WRh3 (P6_3/mmc), substitutional Na on the W site (Na_W), 1 of 6 replaced
functional: r²SCAN
substitution energy: 1.80 eV